Calculated properties

| Crystal | Space group | System | Theory | Remark | Equilibrium activation energy Q for diffusion via Hf vacancies in the Hf-rich limit, measured from its lowest-energy site [eV] | Q (V_Hf mechanism, equilibrium, B-rich, from the most stable site) [eV] |
|---|---|---|---|---|---|---|
| HfB2 | P6/mmm, No. 191 | Ag dissolved, chemical potentials bounded by the elemental phases or spontaneous vacancy formation, competing compounds not considered | optB86b-vdW on r²SCAN geometries | the same calculation in r2SCAN missed its lab check; may not be converged with the cell's size; this route is in doubt | 11.37 | 6.68 |